Calculated properties

We ran r2SCAN on a neutral Ta antisite on the Al site (site 2 of 2) in monoclinic ordered AlTa0.5Nb0.5O4 (space group C2, no. 5) (24-atom supercell) and found that its cell spin magnetic moment is 1.998 Bohr magnetons and its largest on-site spin moment is 0.686 Bohr magnetons.
When a monoclinic SrSb2(010) slab (space group P21/m, no. 11) (film 6.5 angstroms in thickness) is calculated with r2SCAN (remark: doubtful), the electronic density of states near the Fermi level (within about 0.2 eV) is 0.286 states/eV per atom.
We ran r²SCAN+SOC on tetragonal Mg3Si2 (space group P4/mbm, no. 127) and found that its electronic density of states near the Fermi level (within about 0.4 eV) is 0.265 states/eV per atom.
We ran r²SCAN+rVV10 on Pb substituting for In in wurtzite InAs (space group P63mc) (1 in 24) and found that its calculated E_gap (HOMO-LUMO) is 0.000 eV.
We ran HSE06 on a neutral Bi antisite on the As site in monoclinic ordered Sc2P0.5As0.5Bi (space group P2/m, no. 10) (32-atom supercell) and found that its electronic density of states near the Fermi level (within about 0.4 eV) is 0.194 states/eV per atom.
When trigonal Mg3RhPt2 (space group P-3m1, no. 164) is calculated with r2SCAN, the cell length a is 4.404 Å and the lattice parameter c is 10.78 Å.
We ran HSE06 on the (100) surface of Cu2HfS3 (space group P21/m) (12.1 Å film) and found that its E_vac − E_CBM is 4.04 eV.
We ran MACE-MPA-0 (machine-learned potential) on Pb substituting for Ba in BaSc2ZrO6 (space group Pmn21) (1 in 4) and found that its substitution energy is 3.55 eV.
We ran M05 on Ta at the W position (site 1 of 2) in rhombohedral tristrontium tungstate (space group R-3, no. 148) (1 out of 4) and found that its calculated widest gap in the density of states around EF is 4.638 eV, its calculated E_gap (HOMO-LUMO) is 1.215 eV, its cell spin magnetic moment is 1 Bohr magnetons and its largest on-site spin moment is 0.154 Bohr magnetons.
We ran HSE06 on rhombohedral ordered Mg0.5Zn0.5HfPt2 (space group R-3m, no. 166) and found that its electronic density of states near the Fermi level (within about 0.2 eV) is 0.399 states/eV per atom.
When Si substituting for C in Yb2CN2O2 (space group P-3m1) (1 in 4) is calculated with r²SCAN+SOC, the electronic density of states near the Fermi level (within about 0.4 eV) is 2.496 states/eV per atom.
When a neutral Al antisite on the Mn site in tetragonal Mn2AgAl3 (space group P4/mmm, no. 123) (24-atom supercell) is calculated with r²SCAN+rVV10, the electronic density of states near the Fermi level (within about 0.4 eV) is 0.389 states/eV per atom, the electron spin polarization in an energy window around EF is -10.65 %, the cell spin magnetic moment is 19.52 Bohr magnetons and the largest on-site spin moment is 3.024 Bohr magnetons.
When tetragonal La2Rh3AuGa4 (space group P-4m2, no. 115) is calculated with r2SCAN, the electronic density of states near the Fermi level (within about 0.4 eV) is 0.706 states/eV per atom.
We ran vdW-DF2 on TiCoSi (space group P21/m) and found that its electronic density of states near the Fermi level (within about 0.4 eV) is 0.748 states/eV per atom.
We ran PBEsol on monoclinic Ir2SbAsTe2 (space group P21, no. 4) and found that its average volume per atom is 20.8 Å3/atom.
We ran WC on orthorhombic silver(III) oxide (space group Fdd2, no. 43) and found that its calculated widest gap in the density of states around EF is 0.324 eV and its calculated E_gap (HOMO-LUMO) is 0.324 eV.